Simulation summary

ordered Cd₀.₂₅Hg₀.₂₅Zn₀.₅S₀.₇₅Se₀.₂₅ (Cm, no. 8) by HSE06 → polycrystalline shear modulus in the Voigt-Reuss-Hill approximation 23.52 GPa, Hill Young's modulus EH 62.76 GPa, formation energy referenced to the Cm phases of Hg₂Zn₂S₃Se and Cd₂Zn₂S₃Se -2.364 meV/atom, Poisson's ratio (Voigt–Reuss–Hill average) 0.334, isotropic aggregate VP 4.160 km/s, vt (polycrystal) 2.076 km/s